Computed values

crystal & symmetry & case & functional & remark & result \\
\hline
tetragonal Eu$_2$VO$_4$ & #139 & (1 0 1) face & r2SCAN & - & surface energy 1.30 J m-2 \\
monoclinic AgC$_2$O$_2$ & #14 & - & r2SCAN+rVV10 (on a learned potential's structures, which DFT didn't relax again where its forces were small, with any size correction from that potential's own relaxations) & here with no correction for the supercell's size & interstitial Cu migration barrier along the lowest-energy path 0.222 eV \\
rhombohedral Mg$_4$Ni$_5$Sb$_4$ & #160 & - & r2SCAN+rVV10 & - & shear modulus 52 GPa; Young's modulus E 134 GPa \\
orthorhombic dialuminum tritelluride (Al$_2$Te$_3$) & #59 & - & G₀W₀@r2SCAN (with r2SCAN's spin-orbit coupling added) & - & theoretical minimum direct band gap (G0W0+SOC) 1.98 eV; theoretical difference between the direct and fundamental band gaps (G0W0+SOC) 0.25 eV \\
AuInTe2 & I-42m & - & r2SCAN+rVV10 & - & theoretical direct band gap 1.47 eV \\
monoclinic SrMnGe$_2$O$_6$ & #15 & (1 1 0) face & r2SCAN+U & - & surface energy 0.79 J m-2 \\
triclinic Li$_6$Co$_5$(P$_2$O$_7$)$_4$ & #2 & - & r2SCAN+U & - & free energy of adsorption ΔG$_{ads}$ of OH 1.68 eV; η$_{OER}$ 1.07 V; ΔG_O* − ΔG_OH* 2.30 eV; absolute deviation of ΔG_O − ΔG_OH from 1.6 eV 0.70 eV \\
tetragonal MgCd$_2$ZnSe$_4$ & #82 & (1 1 4) face & r2SCAN+rVV10 & - & surface energy 0.70 J m-2 \\
tetragonal Rb$_4$SeBr$_2$ & #141 & Ba-on-Rb substitution & a hydrogen-like model (on r2SCAN+rVV10's band mass) & a hydrogen-like estimate & HSE06 ionization energy of the deepest defect level, measured from the nearer band edge 0.17 eV; impurity donor depth below the bottom of the conduction band with the HSE06 hybrid functional 0.17 eV \\
monoclinic Zn$_2$Ta$_2$VO$_8$ & #15 & - & r2SCAN+rVV10 & - & maximum on-site magnetic moment 2.09 μB; spontaneous magnetization 0.00 T; energy of the lowest non-ferromagnetic order relative to the ferromagnetic state -58 meV per magnetic atom \\
tetragonal SrCu$_4$Sn$_2$ & #140 & - & PBEsol & - & net spin moment 0.00 μB/atom \\
rhombohedral Ba$_3$In$_4$O$_9$ & #155 & (01$\bar{1}$2) face & r2SCAN & - & surface energy 0.83 J m-2 \\
Hf(CN2)2 & Pbcn & - & r2SCANh & - & net spin moment 0.00 μB/atom \\
rhombohedral Sb$_2$SiTe$_4$ & #166 & - & HSE06 & - & theoretical electronic band gap 0.28 eV \\
rhombohedral Mo$_7$Cr & #166 & - & r2SCAN & - & net spin moment 0.00 μB/atom \\
Nb7Si8O28(AsO4) & Fmm2 & - & r2SCAN & - & theoretical electronic band gap 0.00 eV \\